{"compound": "trigonal C2PTa", "space_group": "P3m1", "system": "atomically thin sheet, layer count 2", "method": "DFT (r2SCAN)", "density of states within about 0.2 eV of the Fermi level [states/eV per atom]": 0.243}